DFT results

Calculations on the gas-phase reaction Hf(SH)4 → Hf(SH)3 + SH with a collision-limit estimate on ωB97M-V//PBE0-D3(BJ) (remark: not checked against measurements) yield a log10 of an upper bound on the high-pressure rate constant in s⁻¹ (200 °C) of -25.2, a log10 of an upper bound on the high-pressure rate constant in s⁻¹ (300 °C) of -17.5 and a log10 of an upper bound on the high-pressure rate constant in s⁻¹ (400 °C) of -12.2.
Calculations on the gas-phase reaction YI3 → YI2 + I with a collision-limit estimate on ωB97M(2)//PBE0-D3(BJ) (remark: not checked against measurements) yield a log10 of an upper bound on the high-pressure rate constant in s⁻¹ (200 °C) of -23.8, a log10 of an upper bound on the high-pressure rate constant in s⁻¹ (300 °C) of -16.7 and a log10 of an upper bound on the high-pressure rate constant in s⁻¹ (400 °C) of -11.6.
With a collision-limit estimate on CCSD(T)//PBE0-D3(BJ), we obtain for the gas-phase reaction TiCl3(iPr-amd) → TiCl3 + iPr-amd (iPr-amd: N,N'-diisopropylacetamidinato) (remark: not checked against measurements) a log10 of an upper bound on the high-pressure rate constant in s⁻¹ (200 °C) of -20.1, a log10 of an upper bound on the high-pressure rate constant in s⁻¹ (300 °C) of -13.0 and a log10 of an upper bound on the high-pressure rate constant in s⁻¹ (400 °C) of -8.1.
With a collision-limit estimate on CCSD(T)//PBE0-D3(BJ), we obtain for the gas-phase reaction RhCp(CO)(OH2) → RhCp(CO) + H2O (remark: not checked against measurements; a ground state's spin is unsure) a log10 of an upper bound on the high-pressure rate constant in s⁻¹ (200 °C) of 8.8, a log10 of an upper bound on the high-pressure rate constant in s⁻¹ (300 °C) of 10.2 and a log10 of an upper bound on the high-pressure rate constant in s⁻¹ (400 °C) of 11.2.
Calculations on the gas-phase reaction Ru(dmap)3 → Ru(dmap)2 + dmap (dmap: 1-dimethylamino-2-propoxo) with a collision-limit estimate on r2SCAN-D4//PBE0-D3(BJ) (remark: not checked against measurements; a ground state's spin is unsure) yield a log10 of an upper bound on the high-pressure rate constant in s⁻¹ (200 °C) of -4.9, a log10 of an upper bound on the high-pressure rate constant in s⁻¹ (300 °C) of -0.2 and a log10 of an upper bound on the high-pressure rate constant in s⁻¹ (400 °C) of 3.2.
Calculations on the gas-phase reaction YCp2H → YCp2 + H with a collision-limit estimate on CCSD(T)//PBE0-D3(BJ) (remark: not checked against measurements; the program warned about an electronic state) yield a log10 of an upper bound on the high-pressure rate constant in s⁻¹ (200 °C) of -18.6, a log10 of an upper bound on the high-pressure rate constant in s⁻¹ (300 °C) of -12.6 and a log10 of an upper bound on the high-pressure rate constant in s⁻¹ (400 °C) of -8.3.
Calculations on the gas-phase reaction AlH3(CO) → AlH3 + CO with a collision-limit estimate on CCSD(T)//PBE0-D3(BJ) (remark: not checked against measurements) yield a log10 of an upper bound on the high-pressure rate constant in s⁻¹ (200 °C) of 11.9, a log10 of an upper bound on the high-pressure rate constant in s⁻¹ (300 °C) of 12.6 and a log10 of an upper bound on the high-pressure rate constant in s⁻¹ (400 °C) of 13.1.
Calculations on the gas-phase reaction BCl3(NHMe2) → BCl3 + HNMe2 with a collision-limit estimate on r2SCAN-D4//PBE0-D3(BJ) (remark: not checked against measurements) yield a log10 of an upper bound on the high-pressure rate constant in s⁻¹ (200 °C) of 4.9, a log10 of an upper bound on the high-pressure rate constant in s⁻¹ (300 °C) of 7.3 and a log10 of an upper bound on the high-pressure rate constant in s⁻¹ (400 °C) of 9.0.
Calculations on the gas-phase reaction Cr(nacnac)3 → Cr(nacnac)2 + nacnac (nacnac: N,N'-dimethyl-2,4-pentanediiminato) with a collision-limit estimate on ωB97M(2)//PBE0-D3(BJ) (remark: not checked against measurements) yield a log10 of an upper bound on the high-pressure rate constant in s⁻¹ (200 °C) of -12.4, a log10 of an upper bound on the high-pressure rate constant in s⁻¹ (300 °C) of -6.2 and a log10 of an upper bound on the high-pressure rate constant in s⁻¹ (400 °C) of -1.9.
Calculations on the gas-phase reaction Li(iPrCp) → Li + iPrCp with a collision-limit estimate on r2SCAN-D4//PBE0-D3(BJ) (remark: not checked against measurements) yield a log10 of an upper bound on the high-pressure rate constant in s⁻¹ (200 °C) of -18.7, a log10 of an upper bound on the high-pressure rate constant in s⁻¹ (300 °C) of -12.4 and a log10 of an upper bound on the high-pressure rate constant in s⁻¹ (400 °C) of -8.0.
Calculations on the gas-phase reaction Ti(nPr)Cl3 → TiCl3 + nPr with a collision-limit estimate on CCSD(T)//PBE0-D3(BJ) (remark: not checked against measurements) yield a log10 of an upper bound on the high-pressure rate constant in s⁻¹ (200 °C) of -5.1, a log10 of an upper bound on the high-pressure rate constant in s⁻¹ (300 °C) of -0.8 and a log10 of an upper bound on the high-pressure rate constant in s⁻¹ (400 °C) of 2.2.
Calculations on the gas-phase reaction TeHI → TeH + I with a collision-limit estimate on CCSD(T)//PBE0-D3(BJ) (remark: not checked against measurements; spin-orbit coupling is treated only roughly) yield a log10 of an upper bound on the high-pressure rate constant in s⁻¹ (200 °C) of -1.9, a log10 of an upper bound on the high-pressure rate constant in s⁻¹ (300 °C) of 1.0 and a log10 of an upper bound on the high-pressure rate constant in s⁻¹ (400 °C) of 3.1.
Calculations on the gas-phase reaction PbF → Pb + F with a collision-limit estimate on ωB97M-V//PBE0-D3(BJ) (remark: not checked against measurements; spin-orbit coupling is treated only roughly) yield a log10 of an upper bound on the high-pressure rate constant in s⁻¹ (200 °C) of -28.7, a log10 of an upper bound on the high-pressure rate constant in s⁻¹ (300 °C) of -21.2 and a log10 of an upper bound on the high-pressure rate constant in s⁻¹ (400 °C) of -15.9.
With a collision-limit estimate on r2SCAN-D4//PBE0-D3(BJ), we obtain for the gas-phase reaction Sn(NH2)3(NMe2) → Sn(NH2)3 + NMe2 (remark: not checked against measurements) a log10 of an upper bound on the high-pressure rate constant in s⁻¹ (200 °C) of -3.1, a log10 of an upper bound on the high-pressure rate constant in s⁻¹ (300 °C) of 0.8 and a log10 of an upper bound on the high-pressure rate constant in s⁻¹ (400 °C) of 3.6.
Calculations on the gas-phase reaction MoBr2 → MoBr + Br with a collision-limit estimate on ωB97M(2)//PBE0-D3(BJ) (remark: not checked against measurements) yield a log10 of an upper bound on the high-pressure rate constant in s⁻¹ (200 °C) of -20.5, a log10 of an upper bound on the high-pressure rate constant in s⁻¹ (300 °C) of -14.2 and a log10 of an upper bound on the high-pressure rate constant in s⁻¹ (400 °C) of -9.8.
With a collision-limit estimate on CCSD(T)//PBE0-D3(BJ), we obtain for the gas-phase reaction Pt(MeCp)Me3 → PtMe3 + MeCp (remark: not checked against measurements) a log10 of an upper bound on the high-pressure rate constant in s⁻¹ (200 °C) of -14.3, a log10 of an upper bound on the high-pressure rate constant in s⁻¹ (300 °C) of -8.2 and a log10 of an upper bound on the high-pressure rate constant in s⁻¹ (400 °C) of -3.8.